Simulation summary

r2SCAN-D4/SMD//B3LYP-D4 run on the aqueous oxidation of the Ge-Si bond of GeH2-Si on an edge of a ten-atom cage cut from silicon and capped with H, as on a (100) face, with Si elsewhere (a cluster model of SiGe) by HO2⁻, 3 further explicit waters, etchant at 1 mol/L, multistep oxidation (remark: this method missed its lab check; the change with temperature is unreliable; ωB97M-V's barriers for Ge and SiGe are far above those from measured etch rates) finished: base-10 logarithm of the per-bond Eyring rate in s⁻¹ at 80 °C and an etchant concentration of 1 mol L⁻¹ = 6.1